According to optB86b-vdW, 2L MoS2 (R-type, AbA BcB → AbA CaC sliding) (under +4% biaxial strain, stacking listed bottom to top, anions in uppercase) (remark: not checked against measurements) has an interlayer shear strength of 514 MPa.
According to r²SCAN+rVV10, a bilayer of ZrSSe (S-Zr-Se from the bottom) on GaSe sliding from AbbA BaC to AbbA CbA stacking (stacking notation starts at the bottom, capitals mark anions, common in-plane lattice imposed on the layers) (remark: not checked against measurements; the shear stress is rough) has a peak interlayer shear stress (out of AbbA CbA stacking) of 343 MPa.
According to r²SCAN+rVV10, a bilayer of GaSe-type GaInTe2 (Te-In-Ga-Te from the bottom) on GaSe-type GaInTe2 (Te-Ga-In-Te from the bottom) sliding from AbbA BccB to AbbA CaaC stacking (registry given bottom first, anions in caps) (remark: not checked against measurements; the shear stress is rough) has an interlayer shear strength of 256 MPa.
According to optB86b-vdW, antiparallel bilayer SnS2 sliding from AbC AcB to AbC BaC stacking (under +4% biaxial strain, stacking listed bottom to top, anions in uppercase) (remark: not checked against measurements) has an interlayer shear strength of 467 MPa.
According to r²SCAN+rVV10, a bilayer of GaSe-type Ga2SeTe (Se-Ga-Ga-Te from the bottom) on ZrSe2 sliding from AbC AccA to AbC BaaB stacking (sites lettered from the bottom, anions in capitals, strained to a common lattice) (remark: not checked against measurements; the shear stress is rough) has a maximum restoring shear stress on sliding out of AbC AccA stacking of 313 MPa.